- KNbF6 (potassium hexafluoroniobate) (Fm-3m): DD-r2SCANH calculated band-gap energy 12.6 eV
- Nb3CN2 (P-62m): HISS calculated band-gap energy 0.0 eV
- Cs2Na2HgAs2 (R-3m): HSE06 calculated band-gap energy 1.2 eV
- Cu5AuIn2 (I4/mmm), on the lattice of Pd5AuIn2: optB88-vdW calculated band-gap energy 0.0 eV
- Sr2Au2ZnSi5 (Amm2), +1% axial strain along [100] at fixed cross-section: HSE06 calculated band-gap energy 0.0 eV
- Cs2K2ZnP2 (R-3m): HSEsol calculated band-gap energy 1.5 eV
- PbZn4Te2Se3 (Cm): r²SCAN calculated band-gap energy 1.6 eV
- SrMg2InZn (I4mm), cell parameters taken from SrMg2InSn: PBEsol calculated band-gap energy 0.0 eV
- Na2MoO2S2 (C2/c): HSE06 calculated band-gap energy 3.0 eV
- BaZnOSe (P3m1), cell parameters taken from BaZnOTe: HSE06 calculated band-gap energy 2.5 eV
- GeSi5C6 (C222): HSE06 calculated band-gap energy 2.3 eV
- SrH2PbO2BrCl (Cm): GW (G₀W₀@PBEsol) calculated band-gap energy 4.9 eV